We ran HSE06 on defect complex V_O + 2 Cl near the heterointerface of an amorphous HfO2 film on amorphous In2O3 (z = 0.6 Å into amorphous In2O3, with z = 0 at interface 1) (remark: one site in one model; shallow levels aren't counted; includes a wider rearrangement of the stack) and found that its most stable defect charge state with the Fermi energy at the amorphous In2O3 valence-band edge is 2 e and its equilibrium charge state at EF = EC in a-In2O3 is 0.00 e.